According to rSCAN, Y2CI2 (R-3m) has a m<sub>h</sub>* (harmonic average over directions) of 0.476 m0.
According to PET-OMat-S (machine-learned potential), Fe<sub>2</sub>ScV (P4/mmm, tetragonal) has an atomic volume of 13.3 Å³ per atom.
According to rSCAN, O<sub>6</sub>Ta<sub>2</sub>V (C2/m, monoclinic) has a magnetic moment of 0.33 Bohr magnetons per atom.
According to HSE06 hybrid DFT, Cd incorporated on the Au sublattice in AuCa<sub>2</sub>Pd<sub>3</sub>Si<sub>4</sub> (P-4m2, tetragonal) (1 of 4 replaced) has a ΔE<sub>sub</sub> of 0.82 eV.